formula, symmetry, system, theory, remark, result
TiNi₄P₂, P4₂/mnm, "Te atom occupying a P lattice site (TeP), 1 in 8", BEEF-vdW, -, density of states N(E) averaged over approximately E_F ± 0.4 eV 0.804 states/eV per atom
PtTe₅, Cmmm, "(100) face, 8.2 Å film", r2SCAN+SOC, doubtful: it includes the strain energy of another functional's geometry, surface energy γ 0.6 J/m2
Heusler ZrNi₂Ga, -, "(110) face, 4.3 Å film", GGA-PBEsol, -, surface energy γ 1.8 J/m2
hexagonal ditantalum nitride, P3̄1m, "S atom occupying a N lattice site (SN) (site 2 of 2), 1 in 9", r²SCAN, -, a-axis length 5.350 Å; cell length c 4.973 Å; average distance from the dopant site to its 6 nearest neighbors 2.339 Å; volumetric strain based on volume per atom 3.118 %
RuO2, P42/mnm, "H substituting for O, 1 in 16", r²SCAN, -, substitutional energy 2.6 eV
ordered Cd₀.₇₅Zn₀.₂₅S₀.₂₅Se₀.₇₅, Amm2, -, BEEF-vdW, -, calculated VBM–CBM gap 0.5 eV
YAgIn₅, P4/mmm, -, GGA-PBEsol, -, compression modulus 62 GPa
Y₃Au₂Al, P4/mmm, -, PET-MAD-S 1.6 (machine-learned potential), -, elastic stiffness c44 36.30 GPa; polycrystalline Poisson's ratio ν (Hill average) 0.313; longitudinal sound velocity v_l (polycrystalline) 3.843 km s⁻¹; polycrystalline transverse sound velocity 2.006 km s⁻¹; Debye temperature from elastic constants 234.1 K